Q: What does DFT (r2SCAN) give for Ga2AlNP2 (Imm2) (-3% biaxial strain in the (001) plane)?
A: The lattice constant a is 3.505 Å, the lattice constant b is 3.561 Å, the lattice constant c is 15.55 Å, the density is 4.148 g/cm³, the mean distance to the nearest neighbour is 2.140 Å and the shortest distance from N to its first shell of neighbours is 1.970 Å.

Q: What does DFT (r2SCAN) give for Sc6AlGaN2 (Fm-3m, #225)?
A: The lattice constant a is 8.773 Å, the density is 3.880 g/cm³ and the mean distance to the nearest neighbour is 2.375 Å.

Q: What does DFT (LDA) give for MgRhNi2C (P4/mmm, #123)?
A: The theoretical band gap is 0.0 eV.

Q: What does WC give for LiYAuIn (F-43m, #216) (remark: doubtful: the gap is so narrow that the bands may be crossed or inverted)?
A: The theoretical band gap is 0.1 eV.

Q: What does DFT-PBEsol give for Li3MoS3F3 (R3, #146)?
A: The lowest optical phonon at the zone centre (negative if imaginary) is 38.99 cm⁻¹.

Q: What does SOGGA give for LaYAgZn (F-43m, #216)?
A: The elastic constant C44 is 34.26 GPa, the Poisson's ratio (Hill average) is 0.329, the longitudinal speed of sound in a polycrystal is 3.706 km/s, the transverse speed of sound in a polycrystal is 1.869 km/s and the elastic Debye temperature is 216.0 K.

Q: What does DFT-PBEsol give for HfTiZrNi4Sb4 (I-4, #82)?
A: The longitudinal speed of sound in a polycrystal is 5.101 km/s, the transverse speed of sound in a polycrystal is 2.865 km/s and the elastic Debye temperature is 355.5 K.

Task: estimate the DFT-PBEsol result for ZnSn (P-6m2, #187).
Answer: density of states within about 0.2 eV of the Fermi level 0.418 states/eV per atom, mean Fermi velocity 13.71 10⁵ m/s, Drude plasma energy (mean over directions) 10.37 eV, Drude plasma energy (in the basal plane) 10.46 eV, Drude plasma energy (along c) 10.18 eV and resistivity times mean free path, ρλ (mean over directions) 6.824 10⁻¹⁶ Ω m²

Task: estimate the hybrid DFT (HSE06) result for RuCuBi2O6 (R3, #146) (at a pressure of 6 GPa) (remark: not the ground state).
Answer: net moment 0.3 μB per atom

Q: What does SCAN give for Zr2CB (P4mm, #99)?
A: The density of states within about 0.4 eV of the Fermi level is 0.361 states/eV per atom.

Task: estimate the DFT-PBEsol result for ZrSi7 (Fm-3m, #225) (with the lattice vectors of ZrAl7) (remark: doubtful).
Answer: density of states within about 0.2 eV of the Fermi level 0.438 states/eV per atom

Q: What does DFT-PBEsol give for Sc2AlO (P63/mmc, #194)?
A: The resistivity at 300 K is 18 μΩ cm.